compound; symmetry; case; theory; softest optical mode frequency at q = 0 (negative if unstable) [cm-1]
Cu3Sn; P63/mmc; [1-100]–[11-20] shear strain: +0.75%; PET-OMAD-S (machine-learned potential); 53.82
ZrMoSe4; P-6m2; on the lattice of TiMoSe4; rVV10; 21.94
Ta2PtCu3; R-3m; -; DFT (PBEsol); 73.11
RbNaCdF6; P312; -; PET-MAD-S 1.6 (machine-learned potential); 66.88
LiYTe2; I41/amd; -; DFT (PBEsol); 43.87
Mo2Ru3Ni; P-6m2; -; PET-OMat-S (machine-learned potential); 63.92
BaLaPt2Bi2; P-3m1; -; SevenNet-0 (machine-learned potential); 16.70
L12 Ni3Fe; -; -; DFT-LDA; 209.0
TiSi; P63/mmc; -; HISS; 178.1
PdNi2Ga; P4/mmm; -; MACE-MPA-0 (machine-learned potential); 114.6
Pb7Sn3; C2/m; +1% biaxial strain in the (001) plane; r2SCAN meta-GGA; 19.18
ordered W0.5Mo0.5Ge2; C2/m; -; r2SCAN meta-GGA; 116.4